Simulation summary

formula & space group & functional & remark & energy relative to the P213 phase [meV per atom] \\
\hline
CsCl-type CoSi & Pm$\bar{3}$m, no. 221 & TPSS & doubtful: it includes the strain energy of another functional's geometry & 175.9 \\